Simulation summary

HSE06-D3(BJ)//r²SCAN+rVV10 predicts that the reaction Al* + F* + H(Me2amd)(g) → Al(Me2amd)* + HF(g) (Me2amd = N,N'-dimethylacetamidinate) at a top Al atom (originally bonded to 3 F and 3 O) on F-terminated α-Al2O3(0001) (10.2 F/nm²) (1.37 nm² supercell with the surface rebuilt) (remark: not checked against measurements; the starting site has a lower form; the surface has many rebuilt forms, and lower ones may exist) has a reaction energy of the ligand's uptake of -1.31 eV. RPBE//r²SCAN+rVV10 predicts that the reaction HfI2* + F* + HI(g) → HfI3* + HF(g) at a top Hf atom (originally bonded to 6 F) on HfF4(100) (1.52 nm² cell) (remark: not checked against measurements; a state may be metastable) has a reaction energy of the ligand's uptake of 1.22 eV. rev-vdW-DF2//r²SCAN+rVV10 gives the reaction ZnCl2* + NMe3(g) → ZnCl2(NMe3)* at a top Zn atom (originally bonded to 3 O) on bare wurtzite ZnO(10-10) (1.34 nm² cell) (remark: not checked against measurements; a state may be metastable) a reaction energy of the ligand's uptake of -1.14 eV. r²SCAN+rVV10 predicts that the reaction Zr(acac)* + Hacac(g) → Zr(acac)2* + H* (on O) at a top Zr atom (originally bonded to 6 O) on bare m-ZrO2(-111) surface (periodic surface cell, 1.33 nm² in area) (remark: not checked against measurements; a state may be metastable; crowded by its periodic images) has a reaction energy of the ligand's uptake of -2.16 eV. r²SCAN+rVV10 gives the reaction Hf(PMe3)* + PMe3(g) → Hf(PMe3)2* at a top Hf atom (originally bonded to 5 F and 1 O) on amorphous HfO2 surface with an F coverage of 6.7 nm⁻² (periodic surface cell, 1.19 nm² in area) (remark: not checked against measurements; a state may be metastable; crowded by its periodic images; one patch of a glass that a learned potential made; the surface is metastable, as it has a lower form) a reaction energy of the ligand's uptake of -0.23 eV. HSE06-D3(BJ)//r²SCAN+rVV10 predicts that the reaction Al* + F* + HBr(g) → AlBr* + HF(g) at a top Al atom (originally bonded to 5 F) on amorphous AlF3 (1.39 nm² cell) (remark: not checked against measurements; one site of one small amorphous model) has a reaction energy of the ligand's uptake of 0.24 eV. rev-vdW-DF2//r²SCAN+rVV10 gives the reaction Co(hfac)* + Hhfac(g) → Co(hfac)2* + H* (on O) at a top Co atom (originally bonded to 5 O) on clean CoO(100) (periodic surface cell, 1.42 nm² in area) (remark: not checked against measurements; crowded by its periodic images; its electronic state is in doubt) a reaction energy of the ligand's uptake of -2.01 eV. r²SCAN+rVV10 gives the reaction Zn(hfac)* + F* + Hhfac(g) → Zn(hfac)2* + HF(g) at a top Zn atom (originally bonded to 5 F) on ZnF2 (110) surface (periodic surface cell, 1.65 nm² in area) (remark: not checked against measurements; a state may be metastable) a reaction energy of the ligand's uptake of 0.50 eV. HSE06-D3(BJ)//r²SCAN+rVV10 gives the reaction AlBr2* + F* + HBr(g) → AlBr3* + HF(g) at a top Al atom (originally bonded to 4 F and 2 O) on amorphous-phase AlOF (1.39 nm² supercell with the surface rebuilt) (remark: not checked against measurements; a state may be metastable; one site of one small amorphous model) a reaction energy of the ligand's uptake of 0.73 eV. ωB97M-V//r²SCAN+rVV10 predicts that the reaction Ga(acac)2* + F* + Sn(acac)2(g) → Ga(acac)3* + SnF(acac)(g) at a top Ga atom (originally bonded to 5 F) on amorphous-phase GaF3 (periodic surface cell, 1.39 nm² in area) (remark: not checked against measurements; a state may be metastable; crowded by its periodic images; one site of one small amorphous model) has a reaction energy of the ligand's uptake of -0.13 eV. HSE06-D3(BJ)//r²SCAN+rVV10 gives the reaction Sc* + F* + HI(g) → ScI* + HF(g) at a top Sc atom (originally bonded to 5 F) on ScF3(100) at its fivefold site (1.62 nm² cell) (remark: not checked against measurements) a reaction energy of the ligand's uptake of -0.10 eV. r²SCAN+rVV10 gives the reaction Ga* + F* + H2O(g) → Ga(OH)* + HF(g) at a top Ga atom (originally bonded to 3 F and 2 O) on F-terminated β-Ga2O3(010) (11.6 F/nm²) (periodic surface cell, 1.37 nm² in area) (remark: not checked against measurements; the surface is metastable, as it has a lower form) a reaction energy of the ligand's uptake of -0.08 eV. HSE06-D3(BJ)//r²SCAN+rVV10 gives the reaction Ti(CH3)3* + F* + Al(CH3)3(g) → Ti(CH3)4* + AlF(CH3)2(g) at a top Ti atom (originally bonded to 4 O and 2 F) on fluorinated anatase TiO2(101) (10.3 F nm⁻²) (periodic surface cell, 1.16 nm² in area) (remark: not checked against measurements; a state may be metastable) a reaction energy of the ligand's uptake of 0.36 eV. HSE06-D3(BJ)//r²SCAN+rVV10 predicts that the reaction Al* + F* + HCl(g) → AlCl* + HF(g) at a top Al atom (originally bonded to 3 N and 3 F) on AlN(0001), with three F for every four top Al atoms (periodic surface cell, 1.33 nm² in area) (remark: not checked against measurements; the polar slab has an unscreened field) has a reaction energy of the ligand's uptake of -0.22 eV. RPBE//r²SCAN+rVV10 predicts that the reaction La* + Cl* + CH4(g) → La(CH3)* + HCl(g) at a top La atom (originally bonded to 8 Cl) on LaCl3 (10-10) surface (periodic surface cell, 1.96 nm² in area) (remark: not checked against measurements) has a reaction energy of the ligand's uptake of 2.85 eV. rev-vdW-DF2//r²SCAN+rVV10 gives the reaction In(CH3)2* + F* + Al(CH3)3(g) → In(CH3)3* + AlF(CH3)2(g) at a top In atom (originally bonded to 3 O and 3 F) on fluorinated bixbyite In2O3(111), with 3.4 F per nm² (1.78 nm² cell) (remark: not checked against measurements; a state may be metastable) a reaction energy of the ligand's uptake of 0.00 eV.